Simulation summary

Compound, Symmetry, Functional, Result
Bi3InS6, R3m, r2SCAN+rVV10, shear modulus 16.5 GPa; Young's modulus 43.0 GPa; Poisson ratio 0.30; density 6.16 g/cm³; hydrostatic bulk modulus 30.9 GPa; universal anisotropy index 0.86
LiSrB9O15, R3c, DFT-r2SCAN, mean electron effective mass 0.63 electron masses
NiAgSb4, P21/c, DFT-r2SCAN, states at the Fermi level per eV per atom of its element (Ni 3d) 0.46; states at the Fermi level per eV per atom of its element (Ag 4d) 0.11; states at the Fermi level per eV per atom of its element (Sb 5s) 0.065; states at the Fermi level per eV per atom of its element (Sb 5p) 0.54
SrAuSn2, P21/m, DFT-r2SCAN, "electrons per atom (filled shells, Au 5d) 9.7; band centre from the Fermi level (filled shells, Au 5d) -5.11 eV; electrons per atom (filled shells, Sn 5s) 1.6; band centre from the Fermi level (filled shells, Sn 5s) -7.48 eV; electrons per atom (filled shells, Sn 5p) 3.1; band centre from the Fermi level (filled shells, Sn 5p) -2.86 eV"